DFT results

Crystal; Functional; Shortest distance to an Mo atom at the most stable adsorption site [Å]; Adsorption height at the most stable site, measured from the clean surface's topmost atom [Å]; Bader charge in the ground-state adsorption site [e]; Magnitude of the Hirshfeld atomic spin population N↑ − N↓ of the adatom at the minimum-energy site [Bohr magnetons]
a single Au adatom on Mo(100); PBEsol; 2.74; 1.67; -0.69; 0.00